{"compound": "MnGa15As15Te", "space_group": "R3m", "method": "DFT-r2SCAN", "formation energy [eV per atom]": -0.44}
{"compound": "NaTaNb12O33", "space_group": "Pmmm", "method": "DFT-r2SCAN", "formation energy [eV per atom]": -2.86}
{"compound": "DyHf15C16", "space_group": "Im-3m", "method": "DFT-r2SCAN", "formation energy [eV per atom]": -1.02}
{"compound": "Ac2AlVO6", "space_group": "I4/mmm", "method": "DFT-HSE06", "formation energy [eV per atom]": -3.32}
{"compound": "FeNbO4", "space_group": "Pmma", "method": "r2SCAN+U", "formation energy [eV per atom]": -2.39}
{"compound": "NaGdGe38Se8S32", "space_group": "P1", "method": "DFT-r2SCAN", "formation energy [eV per atom]": -0.28}
{"compound": "ThO", "space_group": "Fm-3m", "method": "r2SCAN+rVV10", "formation energy [eV per atom]": -2.89}
{"compound": "LuSiO2N", "space_group": "C2/c", "method": "DFT-r2SCAN", "formation energy [eV per atom]": -2.81}
{"compound": "CoOs3As8", "space_group": "C2/m", "method": "DFT-r2SCAN", "formation energy [eV per atom]": -0.26}
{"compound": "KNaZn2H2Te2", "space_group": "P21/m", "method": "r2SCAN+rVV10", "formation energy [eV per atom]": -0.55}
{"compound": "NaBaHfSbO6", "space_group": "P4/nmm", "method": "DFT-HSE06", "formation energy [eV per atom]": -2.53}
{"compound": "Ag3GeO4", "space_group": "P-43n", "method": "DFT-r2SCAN", "formation energy [eV per atom]": -0.76}